Simulation summary

Compound & Symmetry & Theory & Result \\
\hline
hexagonal LiAl$_2$(OH)$_6$Cl & - & r2SCAN+rVV10 & chlorine 3p occupation number per atom 5.6; DOS-weighted average of E − E$_{VBM}$ over occupied Cl 3p states -0.25 eV \\
Cs$_3$RbAu$_2$Sb$_2$ & Pm & r2SCAN+rVV10 & antimony 5s occupation number per atom 1.7; DOS-weighted average of E − E$_{VBM}$ over occupied Sb 5s states -8.46 eV; antimony 5p occupation number per atom 4.4; DOS-weighted average of E − E$_{VBM}$ over occupied Sb 5p states -1.42 eV \\
TlPa2Cl8 & P-1 & r2SCAN+rVV10 & chlorine 3p occupation number per atom 5.3; occupied Cl 3p band centre relative to E$_F$ -5.10 eV \\
YTi$_2$TaO$_8$ & C2/m & r2SCAN meta-GGA & yttrium 4d occupation number per atom 1.1; DOS-weighted average of E − E$_{VBM}$ over occupied Y 4d states -3.28 eV; titanium 3d occupation number per atom 1.9; DOS-weighted average of E − E$_{VBM}$ over occupied Ti 3d states -3.31 eV; tantalum 5d occupation number per atom 2.3; DOS-weighted average of E − E$_{VBM}$ over occupied Ta 5d states -4.02 eV \\
Ti$_5$VMn$_4$ & P4/mmm & r2SCAN meta-GGA & titanium 3d occupation number per atom 3.0; occupied Ti 3d band centre relative to E$_F$ -1.64 eV; vanadium 3d occupation number per atom 3.9; occupied V 3d band centre relative to E$_F$ -1.55 eV; manganese 3d occupation number per atom 5.8; occupied Mn 3d band centre relative to E$_F$ -2.09 eV \\
Zr$_2$CuAu$_3$Al$_2$ & P3m1 & r2SCAN meta-GGA & aluminum 3p occupation number per atom 2.7; occupied Al 3p band centre relative to E$_F$ -3.40 eV \\
Mg$_2$Zn$_2$In & P4/mbm & r2SCAN meta-GGA & zinc 3d occupation number per atom 10; occupied Zn 3d band centre relative to E$_F$ -7.76 eV; indium 5s occupation number per atom 1.6; occupied In 5s band centre relative to E$_F$ -5.92 eV; indium 5p occupation number per atom 3.5; occupied In 5p band centre relative to E$_F$ -2.90 eV \\
BaZrF6 & P21/c & r2SCAN meta-GGA & barium 5p occupation number per atom 6.0; DOS-weighted average of E − E$_{VBM}$ over occupied Ba 5p states -8.23 eV; zirconium 4d occupation number per atom 1.5; DOS-weighted average of E − E$_{VBM}$ over occupied Zr 4d states -2.57 eV; fluorine 2p occupation number per atom 5.6; DOS-weighted average of E − E$_{VBM}$ over occupied F 2p states -1.36 eV \\
LiTeI$_4$ & Cccm & r2SCAN+rVV10 & tellurium 5s occupation number per atom 1.9; occupied Te 5s band centre relative to E$_F$ -11.82 eV; tellurium 5p occupation number per atom 3.5; iodine 5p occupation number per atom 5.3; occupied I 5p band centre relative to E$_F$ -2.10 eV \\
K$_4$La$_3$PuTe$_8$ & R$\bar{3}$m & r2SCAN+rVV10 & plutonium 5f occupation number per atom 5.3; DOS-weighted average of E − E$_{VBM}$ over occupied Pu 5f states -0.65 eV; tellurium 5s occupation number per atom 1.7; DOS-weighted average of E − E$_{VBM}$ over occupied Te 5s states -10.02 eV; tellurium 5p occupation number per atom 4.8; DOS-weighted average of E − E$_{VBM}$ over occupied Te 5p states -1.62 eV \\
C16H16N4O4 & P-1 & r2SCAN+rVV10 & nitrogen 2p occupation number per atom 4.0; DOS-weighted average of E − E$_{VBM}$ over occupied N 2p states -5.21 eV \\
La$_2$Zn & Pnma & r2SCAN meta-GGA & lanthanum 5d occupation number per atom 2.5; occupied La 5d band centre relative to E$_F$ -1.25 eV; lanthanum 4f occupation number per atom 0.1; occupied La 4f band centre relative to E$_F$ -0.79 eV; zinc 3d occupation number per atom 9.9; occupied Zn 3d band centre relative to E$_F$ -7.09 eV \\
C$_{16}$H$_{16}$O$_2$ & P2$_1$/c & r2SCAN+rVV10 & carbon 2p occupation number per atom 2.8; DOS-weighted average of E − E$_{VBM}$ over occupied C 2p states -4.68 eV; hydrogen 1s occupation number per atom 0.7; DOS-weighted average of E − E$_{VBM}$ over occupied H 1s states -4.88 eV; oxygen 2p occupation number per atom 4.6; DOS-weighted average of E − E$_{VBM}$ over occupied O 2p states -3.08 eV \\
Bi$_6$FeNb$_3$O$_{18}$ & P1 & r2SCAN+U & niobium 4d occupation number per atom 2.5; DOS-weighted average of E − E$_{VBM}$ over occupied Nb 4d states -3.90 eV; oxygen 2p occupation number per atom 4.9; DOS-weighted average of E − E$_{VBM}$ over occupied O 2p states -2.53 eV \\
ThCr2Si2-type TlCo$_2$Se$_2$ & - & r2SCAN meta-GGA & thallium 6s occupation number per atom 1.9; DOS-weighted average of E − E$_{VBM}$ over occupied Tl 6s states -5.75 eV; thallium 6p occupation number per atom 1.0; cobalt 3d occupation number per atom 7.7; DOS-weighted average of E − E$_{VBM}$ over occupied Co 3d states -2.54 eV; selenium 4p occupation number per atom 4.7 \\
Ge2OF5 & C2/m & r2SCAN meta-GGA & germanium 4s occupation number per atom 0.9; DOS-weighted average of E − E$_{VBM}$ over occupied Ge 4s states -5.71 eV; germanium 4p occupation number per atom 0.8; DOS-weighted average of E − E$_{VBM}$ over occupied Ge 4p states -4.93 eV; oxygen 2p occupation number per atom 5.0; DOS-weighted average of E − E$_{VBM}$ over occupied O 2p states -2.81 eV \\
Co$_2$PtSe$_6$ & C2/m & r2SCAN+rVV10 & cobalt 3d occupation number per atom 7.7; occupied Co 3d band centre relative to E$_F$ -1.66 eV; platinum 5d occupation number per atom 8.4; occupied Pt 5d band centre relative to E$_F$ -4.09 eV; selenium 4p occupation number per atom 4.3; occupied Se 4p band centre relative to E$_F$ -3.34 eV \\
BaAlNbO$_5$ & C2/c & r2SCAN meta-GGA & barium 5p occupation number per atom 5.9; DOS-weighted average of E − E$_{VBM}$ over occupied Ba 5p states -9.83 eV; aluminum 3p occupation number per atom 0.7; DOS-weighted average of E − E$_{VBM}$ over occupied Al 3p states -2.99 eV; niobium 4d occupation number per atom 2.5; DOS-weighted average of E − E$_{VBM}$ over occupied Nb 4d states -3.46 eV \\
Ag3TaTe4 & P-43m & r2SCAN+rVV10 & silver 4d occupation number per atom 9.8; DOS-weighted average of E − E$_{VBM}$ over occupied Ag 4d states -4.41 eV; tantalum 5d occupation number per atom 4.0; DOS-weighted average of E − E$_{VBM}$ over occupied Ta 5d states -2.50 eV; tellurium 5s occupation number per atom 1.8; DOS-weighted average of E − E$_{VBM}$ over occupied Te 5s states -11.23 eV \\
quadruple perovskite LuCu$_3$Fe$_4$O$_{12}$ & - & r2SCAN+U & lutetium 5d occupation number per atom 1.1; DOS-weighted average of E − E$_{VBM}$ over occupied Lu 5d states -3.30 eV; lutetium 4f occupation number per atom 14; DOS-weighted average of E − E$_{VBM}$ over occupied Lu 4f states -3.35 eV; copper 3d occupation number per atom 9.1; DOS-weighted average of E − E$_{VBM}$ over occupied Cu 3d states -3.97 eV \\
La$_8$Bi$_5$Se & I$\bar{4}$ & r2SCAN+rVV10 & bismuth 6p occupation number per atom 3.5; occupied Bi 6p band centre relative to E$_F$ -2.49 eV; selenium 4p occupation number per atom 4.4; occupied Se 4p band centre relative to E$_F$ -4.36 eV \\
V$_4$O$_3$F$_9$ & P1 & r2SCAN+U & vanadium 3d occupation number per atom 2.9; DOS-weighted average of E − E$_{VBM}$ over occupied V 3d states -3.53 eV; oxygen 2p occupation number per atom 4.6; DOS-weighted average of E − E$_{VBM}$ over occupied O 2p states -3.97 eV; fluorine 2p occupation number per atom 5.6; DOS-weighted average of E − E$_{VBM}$ over occupied F 2p states -4.93 eV \\
Sr$_3$TaP$_4$ & Pnma & r2SCAN+rVV10 & tantalum 5d occupation number per atom 4.0; occupied Ta 5d band centre relative to E$_F$ -3.00 eV; phosphorus 3p occupation number per atom 4.2; occupied P 3p band centre relative to E$_F$ -2.77 eV \\
Tl2PbPaBr8 & P2/m & r2SCAN+rVV10 & protactinium 6d occupation number per atom 2.2; protactinium 5f occupation number per atom 1.8; DOS-weighted average of E − E$_{VBM}$ over occupied Pa 5f states -1.24 eV; bromine 4p occupation number per atom 5.3; DOS-weighted average of E − E$_{VBM}$ over occupied Br 4p states -3.20 eV \\
C$_9$H$_{12}$BNO$_4$ & P2$_1$ & r2SCAN+rVV10 & oxygen 2p occupation number per atom 4.8; DOS-weighted average of E − E$_{VBM}$ over occupied O 2p states -3.31 eV; nitrogen 2p occupation number per atom 3.9; DOS-weighted average of E − E$_{VBM}$ over occupied N 2p states -7.13 eV \\
C$_{44}$H$_{30}$N$_4$ & P$\bar{1}$ & r2SCAN+rVV10 & carbon 2p occupation number per atom 2.8; DOS-weighted average of E − E$_{VBM}$ over occupied C 2p states -5.19 eV; hydrogen 1s occupation number per atom 0.7; DOS-weighted average of E − E$_{VBM}$ over occupied H 1s states -6.62 eV; nitrogen 2p occupation number per atom 3.6; DOS-weighted average of E − E$_{VBM}$ over occupied N 2p states -4.98 eV \\
Sc$_2$IrPtAl$_4$ & Amm2 & r2SCAN meta-GGA & scandium 3d occupation number per atom 1.8; occupied Sc 3d band centre relative to E$_F$ -2.11 eV; iridium 5d occupation number per atom 8.2; occupied Ir 5d band centre relative to E$_F$ -3.07 eV; platinum 5d occupation number per atom 9.0; occupied Pt 5d band centre relative to E$_F$ -4.29 eV \\
K$_2$LiPaO$_4$ & P2/m & r2SCAN meta-GGA & oxygen 2p occupation number per atom 4.8; DOS-weighted average of E − E$_{VBM}$ over occupied O 2p states -1.82 eV \\
C12H12Eu2O16 & P-1 & r2SCAN+rVV10 & carbon 2p occupation number per atom 2.3; DOS-weighted average of E − E$_{VBM}$ over occupied C 2p states -5.12 eV; oxygen 2p occupation number per atom 4.7; DOS-weighted average of E − E$_{VBM}$ over occupied O 2p states -3.19 eV \\
LiPrO$_2$ & P2$_1$/c & r2SCAN meta-GGA & praseodymium 5d occupation number per atom 1.3; DOS-weighted average of E − E$_{VBM}$ over occupied Pr 5d states -2.14 eV; oxygen 2p occupation number per atom 5.0; DOS-weighted average of E − E$_{VBM}$ over occupied O 2p states -1.52 eV \\
In$_3$GaSn & P2$_1$/m & r2SCAN meta-GGA & gallium 4p occupation number per atom 2.0; occupied Ga 4p band centre relative to E$_F$ -3.51 eV; tin 5s occupation number per atom 1.6; occupied Sn 5s band centre relative to E$_F$ -6.44 eV; tin 5p occupation number per atom 2.3; occupied Sn 5p band centre relative to E$_F$ -3.09 eV \\
RbGa3 & I-4m2 & r2SCAN meta-GGA & rubidium 4p occupation number per atom 6.0; DOS-weighted average of E − E$_{VBM}$ over occupied Rb 4p states -12.73 eV; gallium 4s occupation number per atom 1.1; DOS-weighted average of E − E$_{VBM}$ over occupied Ga 4s states -6.29 eV; gallium 4p occupation number per atom 2.2; DOS-weighted average of E − E$_{VBM}$ over occupied Ga 4p states -3.08 eV \\